Simulation summary

InAl₄Sb₅ [I-4]
functional: PET-OMAD-S (machine-learned potential)
C44: 35.05 GPa
VRH Poisson's ratio: 0.268
Vickers hardness predicted by an empirical model: 4.074 GPa
aggregate compressional wave velocity V_P: 4.303 km/s
polycrystalline transverse sound velocity: 2.424 km/s
Debye characteristic temperature from elastic data: 258.2 K

Ti₂N (dititanium nitride) [Cmcm]
functional: PBEsol
remark: without LO-TO splitting
maximum zone-center phonon frequency (no LO-TO splitting): 639 1/cm